| Compound | Symmetry | Theory | Result | experiment |
|---|---|---|---|---|
| SrCoSi2O6 | C2/c | GGA-PBEsol | density 4.33 g/cm³ | - |
| YRu2P2 | I4/mmm | r²SCAN | density 7.54 g/cm³; energy above competing phases -26 meV/atom; cohesive energy 5.83 eV/atom; states at Fermi level 0.38 per eV per atom | - |
| Mn3RhAl4 | Im-3m | r²SCAN | magnetic moment 1.2 μB per atom | - |
| LuIrIn5 | P4/mmm | GGA-PBE | density 9.63 g/cm³; energy above competing phases -1 meV/atom; cohesive energy 3.58 eV/atom; states at Fermi level 0.37 per eV per atom | - |
| Cs3As | Pm-3m | r2SCAN+rVV10 | formation energy -0.3 eV per atom | - |
| LiGa2BrCl6 | C2 | TASK | computed band gap 5.9 eV | - |
| CaO2 | Pa-3 | r²SCAN | computed least direct gap 4.09 eV | - |
| NaNi2SbO6 | R3 | r2SCAN+U | volume 11 Å³ per atom | - |
| PdAu | I4_1/amd | r2SCAN+rVV10 | magnetic moment 0.0 μB per atom | - |
| Be10Al2C5N2 | R3m | diffusion Monte Carlo on cohesion (with LDA's fixed nodes, against r2SCAN) | correction by diffusion Monte Carlo to the cohesive energy -0.24 eV per atom | - |
| SrOsSiO5 | C2/c | r²SCAN | formation energy -2.4 eV per atom | - |
| ZrTeI | F-43m | r2SCAN+rVV10 | volume 32 Å³ per atom | - |
| NiMn2Cr2Se6 | P-31c | r²SCAN | volume 20 Å³ per atom | - |
| CuTa2S4 | Pmc2_1 | r2SCAN+rVV10 | volume 18 Å³ per atom | - |
| V2Rh4ZnGa | P4/mmm | GGA-PBE | formation energy -0.4 eV per atom | - |
| U3N5 | R-3m | r²SCAN | density 12.42 g/cm³; cohesive energy 6.65 eV/atom; states at Fermi level 0.57 per eV per atom | - |
| KHoO2 | R-3m | r²SCAN | density 6.22 g/cm³; energy above competing phases -157 meV/atom | density 6.11 g/cm³ (α-NaFeO2 type, powder, directly measured, not X-ray density) |
| IrCuB | Fdd2 | r²SCAN | density 12.62 g/cm³; energy above competing phases -40 meV/atom; cohesive energy 5.95 eV/atom; states at Fermi level 0.16 per eV per atom | - |
| MnPdGa | P6_3/mmc | r²SCAN | largest atomic moment 4.02 μB; magnetisation 1.05 T; size of the spin polarisation at Fermi level 1 % | - |
| EuRhPd | Imma | r²SCAN | formation energy -0.6 eV per atom | - |
| Cr3O2(BO3)2 | P-1 | GGA-PBE | density 4.30 g/cm³; energy above competing phases 41 meV/atom; cohesive energy 5.90 eV/atom | - |
| Na2Pd3O4 | Immm | HSE | computed band gap 2.0 eV | - |
| KLiSi2O5 | P21 | r2SCAN+rVV10 | magnetic moment 0.0 μB per atom | - |
| Li2FeH6 | Imm2 | HSE | computed band gap 3.5 eV | - |